Computed values

| Compound | Symmetry | Case | Functional | Remark | Result |
|---|---|---|---|---|---|
| monoclinic magnesium wolframate | No. 15 | sheet, 1 layer | r2SCAN+rVV10 | - | IP 8.71 eV |
| rock-salt lead polonide | - | (0 0 1) surface, 13.1 Å film | DFT-HSE06 | - | average nearest-neighbor distance ⟨dNN⟩ 3.116 Å; slab thickness between the outermost nuclei 10.26 Å; smallest interatomic separation 3.103 Å |
| L12 CoPt3 | - | - | DFT-r2SCAN | doubtful | E_form -0.14 eV per atom |
| rhombohedral Rb4ZnP2 | No. 166 | - | DFT-PBEsol | - | K0 16 GPa |
| trigonal Sr6Rh2Ag | No. 162 | - | DFT-PBEsol | - | c33 31.16 GPa; c44 10.73 GPa; Poisson's ratio (Hill) 0.316; polycrystalline longitudinal sound velocity 2.929 km s⁻¹; isotropic aggregate VS 1.518 km s⁻¹; θD^el 151.7 K |
| triclinic MgMn2P2O8F2 | No. 1 | - | r2SCAN+rVV10 | - | largest on-site spin moment 3.747 Bohr magnetons |
| rhombohedral LaAlO3 | R-3c | Eu substituting for La, 1 in 8 | HLE17 | - | net spin magnetization integrated over the cell 6 Bohr magnetons; largest on-site spin moment 6.242 Bohr magnetons |
| monoclinic Sr2NiGe2 | No. 12 | (0 1 0) surface, 8.6 Å film | SG4 | doubtful: it includes the strain energy of another functional's geometry | surface energy σ 0.94 J/m^2 |
| β-indium(II) selenide | - | substitutional molybdenum on the selenium site, 1 in 16 | rVV10 | - | net spin magnetization integrated over the cell 2 Bohr magnetons; largest on-site spin moment 1.589 Bohr magnetons |
| tetragonal Ti3RuPd4 | No. 123 | substitutional platinum on the palladium site (next to 8 Pd, 1 Ru and 5 Ti), 1 in 16 | BEEF-vdW | doubtful: it includes the strain energy of another functional's geometry | substitution energy E_sub -0.49 eV |
| hexagonal ScMnGe | No. 189 | (10-10) surface, 11.3 Å film | DFT-HSE06 | doubtful: it includes the strain energy of another functional's geometry | surface energy σ 1.63 J/m^2 |
| PtB | R-3m | Cu substituting for Pt, 1 in 14 | DFT-PBEsol | - | substitution energy E_sub 0.99 eV |
| monoclinic AgInTeSe | No. 7 | - | DFT-r2SCAN | - | mean atomic volume 31.0 Å^3/atom |
| ZrS2I2 | P-1 | sheet, 1 layer | rVV10 | - | IP 6.17 eV |
| monoclinic ordered Hf0.5Zr0.5S0.5Se1.5 | No. 8 | sheet, 3 layers | rVV10 | - | cleaving energy 0.40 J/m^2 |
| tetragonal dichromium boride | - | (1 0 1) surface, 8.1 Å film | DFT-HSE06 | - | density of states within about 0.2 eV of the Fermi energy 0.525 states/eV per atom |